Simulation summary

Calculations on CaPbMgWO6 (Pc, #7) with r2SCAN+rVV10 yield a bulk elastic modulus of 149 GPa. Calculations on Ta4BeB7 (P6_3/mmc, #194) with r2SCAN yield a bulk elastic modulus of 302 GPa.